Computed values

r²SCAN+rVV10 gives ZnEt2 adsorbed on 4H-SiC(000-1), with one H on each top C atom (coverage 1.02 per nm², intact) a shortest nonbonded distance from Zn of the adsorbed species to H of the substrate surface of 2.87 angstrom.